Simulation summary

cubic gallium monoarsenide, pair made of an arsenic vacancy and a silicon-for-arsenic substitution, defect charge of 0
functional: r2SCAN meta-GGA
remark: such values missed their lab check; one k-point can split like atoms by about 0.3 eV
As 3d binding energy shift relative to defect-free bulk in the initial-state approximation (single atom 3.3 Å from the defect centre): 0.00 eV
As 3d binding energy shift relative to defect-free bulk in the initial-state approximation (single atom 4.4 Å from the defect centre): -0.06 eV
As 3d binding energy shift relative to defect-free bulk in the initial-state approximation (single atom 4.5 Å from the defect centre): 0.21 eV
As 3d binding energy shift relative to defect-free bulk in the initial-state approximation (single atom 5.1 Å from the defect centre): 0.08 eV
As 3d binding energy shift relative to defect-free bulk in the initial-state approximation (single atom 5.2 Å from the defect centre): -0.02 eV
As 3d BE(defective) − BE(pristine), initial state only, 3-atom mean for the lower-valued of 2 kinds of site at 5.3 Å from the defect centre: -0.08 eV